When Cu3S2Se (P3m1) is calculated with DFT (PBEsol), the density of states within about 0.4 eV of the Fermi level is 0.788 states/eV per atom.